Calculated properties

compound	space group	system	functional	remark	result
ZB GaAs	-	B–C complex (B(Ga)–C(As))	HSE06 hybrid DFT	-	pair binding energy (Fermi energy at the valence band edge, positive if bound) -0.35 eV; pair binding energy (Fermi energy at mid-gap, positive if bound) -0.35 eV; pair binding energy (Fermi energy at the conduction band edge, positive if bound) -0.35 eV; pair binding energy (neutral defects, positive if bound) -0.35 eV
HfZrO4	Pc, monoclinic	Ti-for-Hf substitution, compositionally ordered alloy	PBE0	the host may rearrange around Ti_Hf(+2)	(+/2+) CTL above the VBM 0.81 eV
Y2Te3	R-3m	Sm on Y's site, in the growth that favours it most	r²SCAN+rVV10 with HSE06 band edges	-	formation energy in the 0 charge state with the Fermi level at the valence band maximum 0.45 eV
Ga8As7P	F-43m, cubic	native As interstitial	r²SCAN with HSE06 band edges	-	number of unpaired electrons in the +1 charge state 0.00; number of unpaired electrons in the 0 charge state 1; number of unpaired electrons in the -1 charge state 0.00
theta-Al2O3	-	F-for-O substitution	HSE06 hybrid DFT	-	metastable (0/+) CTL above the VBM 6.33 eV; metastable (0/+) CTL below the CBM 0.24 eV; metastable (-/0) CTL above the VBM 5.83 eV; metastable (-/0) CTL below the CBM 0.73 eV
Sr3GeO5	P4/ncc, tetragonal	As-for-Ge substitution	r²SCAN with HSE06 band edges	-	ZPL position for hole capture by a center of charge -1 2.82 eV; relaxation energy for hole capture in charge state -1 1.28 eV; mean phonon energy E_ph for capture of a hole by the -1 charge state 49 meV; lower-bound estimate of the Huang–Rhys parameter S for hole trapping in charge state -1 26.0; classical NMP hole-capture barrier (initial charge state -1) 0.46 eV; peak emission energy E_em for hole capture at charge -1 (if radiative) 1.54 eV
In3Se2	Fdd2, orthorhombic	(111) slab, In termination above In and Se and, on the other side, In termination above Se and In	r²SCAN+rVV10	-	surface energy averaged over both terminations 0.43 J m⁻²; mean direction-averaged surface stress (tensile positive) -0.4 N/m
Ba2RhO4	I4/mmm, tetragonal	(110) slab, half a layer of O termination above Ba2RhO2	r2SCAN meta-GGA	-	local moment on the rhodium atoms nearest the surface 1.20 μB
Sc5S6	C2/m, monoclinic	(10-1) slab, Sc5S6 termination above Sc5S6	r2SCAN meta-GGA	-	outward displacement of the outermost Sc atoms relative to the slab centre -0.18 Å
Mo0.75Hf0.25Se2	R3m	random alloy	r²SCAN+rVV10	-	average Mo–Se nearest-neighbor distance 2.54 Å; average Hf–Se nearest-neighbor distance 2.64 Å
Zn3O(SO4)2	P2_1/m, monoclinic	Cu interstitial	r²SCAN with HSE06 band edges	-	(+/2+) CTL above the VBM 2.01 eV; (+/2+) CTL below the CBM 3.61 eV; (-/+) CTL above the VBM 4.25 eV; (-/+) CTL below the CBM 1.36 eV
MgB2C2	Pnnm, orthorhombic	(110) slab, B termination above C and B, from the bulk band edges	HSE06 hybrid DFT	-	EA 1.87 eV
Zn2SiO4-III	-	P-for-Si substitution	DD-RSH-CAM	-	(0/+) CTL above the VBM 6.93 eV; (0/+) CTL below the CBM 0.12 eV
β-Ga2O3	-	C–Mg complex (C(O)–Mg(Ga))	HSE06 hybrid DFT	C_O–Mg_Ga(+5) has rearranged away from the named sites; C_O–Mg_Ga(+5) may not be converged; the host may rearrange around C_O–Mg_Ga(+3); the host may rearrange around C_O–Mg_Ga(+5)	(3+/5+) CTL above the VBM 2.11 eV; (3+/5+) CTL below the CBM 2.08 eV
beta-Ga2Se3	Cc	Mg on Ga's site, site 4a at 0 0.09 0	DD-RSH-CAM	further charges may be stable	(-/0) CTL above the VBM 0.52 eV; (-/0) CTL below the CBM 2.00 eV
ScAlO3 perovskite	-	N-for-O substitution, Wyckoff 8d, x = 0.19, y = 0.56, z = 0.69	r²SCAN with HSE06 band edges	further charges may be stable	number of unpaired electrons in the +3 charge state 0.00; number of unpaired electrons in the +1 charge state 0.00; number of unpaired electrons in the 0 charge state 1; number of unpaired electrons in the -1 charge state 0.00